Computed values

## first intermediate for Si-Ge bond breaking with aqueous HF2⁻ as the etching species (SiGe represented by the SiH(GeH3)F-GeH3 cluster), 3 further explicit waters, etchant at 1 mol/L, associative path; at this point: adduct
ωB97M-V/SMD//B3LYP-D4 results
WBI of the Si–Ge bond to the leaving group: 0.94
central Si atomic charge (IAO): 0.88 e
IAO charge q(Ge) of the leaving atom: 0.16 e